Simulation summary

[r²SCAN+rVV10 with HSE06 band edges] cubic TaIr₃(100)/cubic FeSi(100) (remark: this method failed a lab check: a barrier's change between two metals on one substrate): n-type Schottky barrier height = 0.80 eV, p-type Schottky barrier height = 0.66 eV
[r²SCAN+rVV10 with HSE06 band edges] pyrochlore Bi₂Ir₂O₇(111)/rhombohedral RbLuSe₂(0001) (remark: this method failed a lab check: a barrier's change between two metals on one substrate): n-type Schottky barrier height = 2.66 eV, p-type Schottky barrier height = 0.00 eV